DFT results

We ran r²SCAN on iron-57 Mössbauer spectra of FeSbS (Pbca) and found that its Fe Mössbauer shift δ (w.r.t. alpha-Fe) is 0.33 mm/s, its quadrupolar splitting for Fe is -1.07 mm/s, its principal component of the electric field gradient at the iron site is -6.43 ×10²¹ V/m² and its asymmetry parameter of the electric field gradient at Fe is 0.14.
When iron-57 Mössbauer spectra of C3H5F6FeN4O3P (P-1) is calculated with r²SCAN+rVV10, the Fe Mössbauer shift δ (w.r.t. alpha-Fe) is -0.09 mm/s, the quadrupolar splitting for Fe is -0.14 mm/s, the principal component of the electric field gradient at the iron site is -0.74 ×10²¹ V/m² and the asymmetry parameter of the electric field gradient at Fe is 0.90.
When iron-57 Mössbauer spectra of FeAsP (P2_1/c) is calculated with r²SCAN, the Fe Mössbauer shift δ (w.r.t. alpha-Fe) is 0.14 mm/s, the quadrupolar splitting for Fe is 1.96 mm/s, the principal component of the electric field gradient at the iron site is 10.3 ×10²¹ V/m² and the asymmetry parameter of the electric field gradient at Fe is 0.95.
When the 57Fe Mössbauer spectrum of C12H11FeNO5S (P-1) is calculated with r²SCAN+rVV10, the Fe Mössbauer shift δ (w.r.t. alpha-Fe) is -0.14 mm/s, the quadrupolar splitting for Fe is -0.55 mm/s, the principal component of the electric field gradient at the iron site is -3.05 ×10²¹ V/m² and the asymmetry parameter of the electric field gradient at Fe is 0.69.
We ran r²SCAN on iron-57 Mössbauer spectra of HfZrFe2Ir2Al2 (P-4m2) and found that its Fe Mössbauer shift δ (w.r.t. alpha-Fe) is 0.34 mm/s, its quadrupolar splitting for Fe is 0.04 mm/s, its principal component of the electric field gradient at the iron site is 0.23 ×10²¹ V/m² and its asymmetry parameter of the electric field gradient at Fe is 0.98.
We ran r²SCAN on iron-57 Mössbauer spectra of FeNiSb6 (C2/m) and found that its Fe Mössbauer shift δ (w.r.t. alpha-Fe) is 0.32 mm/s, its quadrupolar splitting for Fe is -0.24 mm/s, its principal component of the electric field gradient at the iron site is -1.43 ×10²¹ V/m² and its asymmetry parameter of the electric field gradient at Fe is 0.22.
When iron-57 Mössbauer spectra of C24H16Cu2FeI4N8 (P-1) is calculated with r²SCAN+rVV10, the Fe Mössbauer shift δ (w.r.t. alpha-Fe) is 0.32 mm/s, the quadrupolar splitting for Fe is 0.58 mm/s, the principal component of the electric field gradient at the iron site is 3.35 ×10²¹ V/m² and the asymmetry parameter of the electric field gradient at Fe is 0.45.
We ran r²SCAN on iron-57 Mössbauer spectra of PaFeSi (Cmcm) and found that its Fe Mössbauer shift δ (w.r.t. alpha-Fe) is -0.20 mm/s, its quadrupolar splitting for Fe is 1.44 mm/s, its principal component of the electric field gradient at the iron site is 8.60 ×10²¹ V/m² and its asymmetry parameter of the electric field gradient at Fe is 0.12.
We ran r²SCAN+rVV10 on iron-57 Mössbauer spectra of C12H8FeN2 (P2_1/m) and found that its Fe Mössbauer shift δ (w.r.t. alpha-Fe) is 0.40 mm/s, its quadrupolar splitting for Fe is 1.72 mm/s, its principal component of the electric field gradient at the iron site is 10.3 ×10²¹ V/m² and its asymmetry parameter of the electric field gradient at Fe is 0.09.
We ran r²SCAN on the 57Fe Mössbauer spectrum of Cr2FeNi (Pmmm) and found that its Fe Mössbauer shift δ (w.r.t. alpha-Fe) is -0.08 mm/s, its quadrupolar splitting for Fe is 0.14 mm/s, its principal component of the electric field gradient at the iron site is 0.81 ×10²¹ V/m², its asymmetry parameter of the electric field gradient at Fe is 0.17 and its Fe spin moment within the atomic sphere is 2.98 Bohr magnetons.
When iron-57 Mössbauer spectra of Rb2FeGaSe4 (Fddd) is calculated with r²SCAN+rVV10, the Fe Mössbauer shift δ (w.r.t. alpha-Fe) is 0.27 mm/s, the quadrupolar splitting for Fe is -0.16 mm/s, the principal component of the electric field gradient at the iron site is -0.86 ×10²¹ V/m², the asymmetry parameter of the electric field gradient at Fe is 0.90 and the Fe spin moment within the atomic sphere is 3.59 Bohr magnetons.
When the 57Fe Mössbauer spectrum of C14H15FeNO2 (P21) is calculated with r²SCAN+rVV10, the Fe Mössbauer shift δ (w.r.t. alpha-Fe) is 0.40 mm/s, the quadrupolar splitting for Fe is 1.89 mm/s, the principal component of the electric field gradient at the iron site is 11.3 ×10²¹ V/m² and the asymmetry parameter of the electric field gradient at Fe is 0.11.
We ran r²SCAN on iron-57 Mössbauer spectra of NaSrFe4As4 (Cmmm) and found that its Fe Mössbauer shift δ (w.r.t. alpha-Fe) is 0.34 mm/s, its quadrupolar splitting for Fe is 0.56 mm/s, its principal component of the electric field gradient at the iron site is 3.00 ×10²¹ V/m², its asymmetry parameter of the electric field gradient at Fe is 0.89 and its Fe spin moment within the atomic sphere is 2.87 Bohr magnetons.
We ran r²SCAN on iron-57 Mössbauer spectra of FeCo15Ni4 (P4/mmm) and found that its Fe Mössbauer shift δ (w.r.t. alpha-Fe) is 0.01 mm/s, its quadrupolar splitting for Fe is -0.12 mm/s, its principal component of the electric field gradient at the iron site is -0.71 ×10²¹ V/m², its asymmetry parameter of the electric field gradient at Fe is 0.00 and its Fe spin moment within the atomic sphere is 2.91 Bohr magnetons.
We ran r²SCAN on iron-57 Mössbauer spectra of ZrFeCoSi2 (I-4m2) and found that its Fe Mössbauer shift δ (w.r.t. alpha-Fe) is 0.07 mm/s, its quadrupolar splitting for Fe is 0.12 mm/s, its principal component of the electric field gradient at the iron site is 0.73 ×10²¹ V/m² and its asymmetry parameter of the electric field gradient at Fe is 0.00.